Simulation summary

[HSE06 at r2SCAN's lattice] wurtzite AlN (space group P63mc), O on N's site next to a vacancy of Al, charge 0, Cs symmetry (remark: the ground state's spin is unsure): average O–Al bond length over 3 bonds to the defect O = 1.823 Å